Computed values

| compound | space group | system | theory | mean radial displacement of the defect's first coordination shell (positive outward) [Å] | largest host-atom relaxation distance [Å] |
|---|---|---|---|---|---|
| Ti7CuAl6 | P2/m | neutral Al vacancy (site 3 of 3), 28-atom cell | DFT-r2SCAN | -0.004 | 0.167 |
| AuLa5Pd2 | I4/mcm | neutral Au monovacancy, supercell size: 32 atoms | DFT-r2SCAN | -0.100 | 1.113 |
| Ge2Mg2Rh3 | R-3m | neutral Ge monovacancy, supercell size: 28 atoms | DFT-r2SCAN | -0.027 | 0.164 |
| Cs3F6Rh | R-3 | neutral F monovacancy, supercell size: 30 atoms | DFT-r2SCAN | -0.267 | 0.514 |
| Au3InSc4 | R-3m | neutral Au monovacancy (14-fold site), supercell size: 32 atoms | DFT-r2SCAN | -0.043 | 0.216 |
| Mg3Y3IrZn2 | P31m | neutral Zn-on-Y antisite, 27-atom cell | DFT-r2SCAN | -0.039 | 0.090 |
| Ti2Rh9Zn | P4/mmm | neutral Rh vacancy (site 3 of 4), 48-atom cell | DFT-r2SCAN | -0.035 | 0.043 |
| Ta3WRu2 | P4/mmm | neutral Ru-on-Ta antisite (14-fold site), 24-atom cell | DFT-r2SCAN | 0.003 | 0.251 |
| TiNbSn4 | I4/mcm | neutral Ti vacancy, 24-atom cell | DFT-r2SCAN | -0.163 | 0.542 |
| AgAl7 | P4/mmm | neutral Ag vacancy, 32-atom cell | DFT-r2SCAN | -0.044 | 0.056 |
| AuBiInNi3 | P3m1 | neutral Ni monovacancy (next to 2 Au, 3 Bi, 3 In and 6 Ni), supercell size: 36 atoms | DFT-r2SCAN | 0.007 | 0.246 |
| Ru9Ta2W | P4/mmm | neutral Ta monovacancy, supercell size: 48 atoms | DFT-r2SCAN | -0.100 | 0.118 |
| Pt2RbSe3 | R-3m | neutral Rb monovacancy, supercell size: 24 atoms | DFT-r2SCAN | -0.014 | 0.081 |
| La2AgCu3Al4 | P-4m2 | neutral Al vacancy (site 3 of 3), 30-atom cell | DFT-r2SCAN | -0.101 | 0.423 |
| Sc3InGa2N6 | Amm2 | neutral In-on-Sc antisite (site 3 of 3), 24-atom cell | DFT-r2SCAN | 0.037 | 0.151 |
| Mo5NbW2 | I4/mmm | neutral Nb monovacancy, supercell size: 32 atoms | DFT-r2SCAN | -0.037 | 0.037 |